compound & space group & case & theory & remark & result & experiment \\
\hline
orthorhombic SnCu₂MgSe₄(110) surface & #31 & 10.6-Å-thick slab & optB88-vdW & - & conduction band minimum below the vacuum level 4.2 eV & - \\
triclinic Al₂In₂PSb₃ & #1 & antimony-site arsenic (As_Sb) (site 1 of 3), 1 out of 12 & r²SCAN & - & computed max. energy gap near EF 0.515 eV; computed electronic gap between occupied and empty levels 0.515 eV & - \\
Mg6Y2Zr & P6/mmm & (11-20) surface, 8.9 Å film & HSE12s & - & computed band gap 0.0 eV & - \\
trigonal VW₃S₇Se & #156 & selenium-site tellurium (Te_Se), 1 out of 4 & HSE06+D3(BJ) & - & density of electronic states g(E) within roughly 0.4 eV on either side of the Fermi level 0.061 states/eV per atom; spin polarization around the Fermi energy 17.05 %; net spin magnetisation per cell 4.172 Bohr magnetons; maximum spin magnetic moment on a single atom 1.135 Bohr magnetons & - \\
NiCoFe₃ & - & (11-20) thin film, thickness ≈ 7 Å, Ru substituted for the outermost Fe & r²SCAN & doubtful & electron work function 4.3 eV & - \\
c-BN & - & - & r2SCANh & - & computed max. energy gap near EF 5.752 eV; computed electronic gap between occupied and empty levels 5.752 eV & band gap 6.1 eV (zinc blende, indirect) \\
LaSbP2 & Cm & (010) surface, 4.0 Å film & r²SCAN & - & conduction band minimum below the vacuum level 4.9 eV & - \\
hexagonal Re₄ZrHf & #186 & - & GGA-PBEsol & - & enthalpy of formation -0.4 eV/atom & - \\
Zr₂CS MAX phase(11-20) surface & - & 5.1-Å-thick slab & PET-MAD-S 1.6 (machine-learned potential) & - & specific surface energy 2.3 J/m² & - \\
hexagonal MgO(11-20) surface & #186 & 6.5-Å-thick slab & HSE & - & computed band gap 4.5 eV & bulk MgO (phase not stated): band gap 7.8 eV (bulk value, approximate) \\
triclinic Zr₃Y₄O₁₂ & #2 & oxygen-site hydrogen (H_O) (site 1 of 6), 1 out of 24 & GGA-PBEsol & - & net spin magnetisation per cell 1 Bohr magnetons; maximum spin magnetic moment on a single atom 0.166 Bohr magnetons & - \\
hexagonal Pt₅Co(10-10) surface & #189 & 12.3-Å-thick slab & HSE & - & electron work function 5.0 eV & - \\